DFT results

Formula, Symmetry, Case, Method, Result
ZnAl2Se4 (zinc aluminum selenide), I-4, "temperature: 300, bands: hse06, carriers: holes, doping: 19", "strained cells' levels (r2SCAN, without spin-orbit coupling)", DP constant for holes 1.1 eV
KCu7Se8, I-4m2, -, r2SCAN meta-GGA, net magnetic moment μ 0.00 μB per atom